Computed values

L12 Ni$_3$In, under uniaxial strain of +1.2% in the [001] direction by MACE-MPA-0 (machine-learned potential) → cell volume per atom 13 Å^3/atom